First-principles data

Compound, Symmetry, System, Theory, Remark, Highest Γ-point phonon frequency [cm⁻¹]
cubic AgBr6I, "Fm-3m, #225", -, DFT (LDA), without LO-TO splitting, 191
orthorhombic AuCuPd2V6, "Amm2, #38", "-3% uniaxial strain along [001], other dimensions held", DFT-r2SCAN, without LO-TO splitting, 331
Tl2LiIrCl6, I4/m, -, DFT-HSE06, without LO-TO splitting, 331
monoclinic AtBiS, "P2_1/m, #11", -, r2SCAN+D3(BJ), without LO-TO splitting, 250
monoclinic CrNi2Pt2, "C2/m, #12", on the lattice of WPt2Ni2, SevenNet-0 (machine-learned potential), doubtful: it relaxed to a cell whose proportions differ from the given one's by over 8%; without LO-TO splitting, 201
tetragonal GaIr2LaTi, "I-4m2, #119", -, HISS, without LO-TO splitting, 276
monoclinic AlF6Pt, "C2/m, #12", on the lattice of PtInF6, r2SCAN+rVV10, without LO-TO splitting, 656
rhombohedral Bi3InS6, "R3m, #160", +1.5% biaxial strain in the (0001) plane, r2SCAN+D3(BJ), without LO-TO splitting, 269
hexagonal C2GaNb3, "P6_3/mmc, #194", -, DFT-PBEsol, without LO-TO splitting, 655
La2Zn2AsSbO2, P4mm, +1.6% biaxial strain in the (001) plane, DFT-r2SCAN, without LO-TO splitting, 396
HfNbP2, R3m, -, MACE-MPA-0 (machine-learned potential), without LO-TO splitting, 304
Cs2MoOBr5, I4mm, -, DFT-r2SCAN, without LO-TO splitting, 978
trigonal F2O6P2Te, "P-3, #147", "+1% biaxial strain in the (0001) plane, other dimensions held", HSE06+D3, without LO-TO splitting, 1089
tetragonal CrNi8V, "P4/m, #83", +2.4% biaxial strain in the (001) plane, DFT-r2SCAN, without LO-TO splitting, 273
CuNiSn, P4/nmm, -, DFT-PBEsol, without LO-TO splitting, 233
Lu6P3TeSe2, C2/m, -, DFT-r2SCAN, without LO-TO splitting, 344